First-principles data

According to optB88-vdW//rev-vdW-DF2, cyclo-CH2CH2CH2CHCH2CH2CHCH adsorbed on Ir(111) (remark: the same calculation in rev-vdW-DF2 missed its lab check) has a formation energy w.r.t. CH4(g) + H2(g) of 5.71 eV.